Task: estimate the AM05 result for the As_Si defect in Ir2Si (Pnma) (substitution level 1/8) (remark: doubtful: it includes the strain energy of another functional's geometry).
Answer: substitution energy 2.0 eV

Task: estimate the rVV10 result for MoWS3Se (Pmn2_1).
Answer: m_e* 0.69 m_e

Q: What does PBEsol give for the (11-20) ScYAsTe surface (R3m) (8.0 Å thick film)?
A: The mean density of states in a window of roughly ±0.2 eV centred on E_F is 0.573 states/eV per atom.

Q: What does r2SCAN give for the (110) L21 GaMnCo2 surface (4.0 Å thick film)?
A: The magnetic moment per atom is 1.7 μB per atom.

Q: What does HISS give for Al2Co10Mo2NbTa (Imm2) (remark: doubtful: the cells may differ in a second way, such as a distortion that only some of them made, so their differences needn't come from the stated change)?
A: The mean density of states in a window of roughly ±0.4 eV centred on E_F is 0.341 states/eV per atom and the energy relative to the composition-weighted average of TaMoCo5Al and NbMoCo5Al in their Amm2 forms is -5.381 meV per atom.

Q: What does LDA give for the Va_P× defect in RhMnBaP2 (I-4m2) (supercell of 25 atoms)?
A: The mean density of states in a window of roughly ±0.4 eV centred on E_F is 0.626 states/eV per atom, the DOS spin polarization near E_F is -23.46 %, the net μ_spin per cell is 4.916 μB and the maximum site-projected spin moment is 2.698 μB.

Q: What does r2SCAN+rVV10 give for Hg7MnS8 (P-4m2) (dopants far apart)?
A: The net μ_spin per cell is 9.926 μB, the maximum site-projected spin moment is 4.303 μB and the E(pair) − E(isolated defects) is 0.006 eV.

Task: estimate the r2SCAN result for the (100) surface of MgZn2Te3 (I-4m2) (10.9 Å film).
Answer: valence band maximum below the vacuum level 5.6 eV

Q: What does r2SCAN+D3(BJ)+SOC give for the (100) Sn4AgSe5 surface (I4/m) (9.2 Å thick film)?
A: The mean density of states in a window of roughly ±0.2 eV centred on E_F is 0.301 states/eV per atom.

Task: estimate the HISS result for the (10-10) SrRa2Po3 surface (P-3m1) (4.4 Å thick film).
Answer: calculated bandgap energy 0.8 eV

Task: estimate the LDA result for the Va_Sb× defect (site 2 of 3) in Al5GaAs3Sb3 (Pm) (pure-element reservoirs, 24-atom supercell) (remark: doubtful: it includes the strain energy of another functional's geometry).
Answer: ΔE_f 3.4 eV

Q: What does r2SCAN+SOC give for the (11-20) NiAs-type scandium monotelluride surface (10.1 Å thick film) (remark: doubtful: it includes the strain energy of another functional's geometry)?
A: The γ_surf is 0.8 J m⁻².

Q: What does HSE06 give for the S_Se× defect in Cd2SSe (P-4m2) (supercell of 32 atoms)?
A: The calculated widest gap in the density of states around E_F is 1.716 eV and the calculated energy gap between occupied and unoccupied states is 1.716 eV.

Q: What does HISS give for the (110) surface of RbTlS (C2/m) (8.4 Å film)?
A: The electron affinity χ is 2.1 eV.

Q: What does HSE06 give for the (001) LaBrI2 surface (P2_1/m) (22.5 Å thick film)?
A: The calculated E_g^dir is 3.624 eV.

Q: What does HSE06 give for the (010) Zn4Au2Mg3 surface (C2/m) (4.3 Å thick film)?
A: The calculated bandgap energy is 0.0 eV.

Q: What does r2SCAN+SOC give for a neutral Zn-on-Ru antisite (next to 6 Ru, 6 Ti and 2 Zn) in Ti5Ru6Zn (Immm) (24-atom cell)?
A: The mean density of states in a window of roughly ±0.4 eV centred on E_F is 0.385 states/eV per atom.

Q: What does PBEsol give for the P_O defect (4-fold site) in ScLiSi2O6 (C2/c) (substitution level 1/24)?
A: The net μ_spin per cell is 1 μB and the maximum site-projected spin moment is 0.352 μB.

Q: What does HSE06 give for the Ir_Zr defect in ZrSiO4 (zirconium orthosilicate) (I4_1/amd) (substitution level 1/6)?
A: The calculated energy gap between occupied and unoccupied states is 2.278 eV, the net μ_spin per cell is 1 μB and the maximum site-projected spin moment is 0.712 μB.

Q: What does PET-OMat-S (machine-learned potential) give for the Va_V× defect (site 4 of 4) in RuV15 (Pm-3m) (Ru-rich environment, 32 atoms per supercell)?
A: The ΔE_f is 2.6 eV.

Task: estimate the PBEsol+D3(BJ) result for Cu2BaO3 (P2/m).
Answer: mean density of states in a window of roughly ±0.4 eV centred on E_F 0.303 states/eV per atom

Task: estimate the r2SCAN result for a (110)-oriented film of RhTa8 (thickness t ≈ 14 Å).
Answer: E_vac − E_F 4.9 eV

Q: What does MACE-MPA-0 (machine-learned potential) give for AlRuCrHf (F-43m)?
A: The ΔE_f is -0.4 eV per atom.

Q: What does HSE06 give for a (10-10)-oriented film of BiSrNa (thickness: approx. 7 Å, indexing: ordered cell, substitution: Ca for outermost Sr)?
A: The calculated bandgap energy is 0.6 eV.